{"formula": "initially bare diamond(100), with symmetric dimers (2×1), after adsorbing 4.0 Cl per nm²", "case": "1.01 nm² cell", "xc": "r2SCAN+rVV10", "remark": "from a provisional projection; r2SCAN+rVV10's magnetism here may be an artefact", "mean Cl-C ICOHP (added Cl bonded to 1 C) [eV]": -8.63, "mean Cl-C bond order ICOBI (added Cl bonded to 1 C)": 0.98}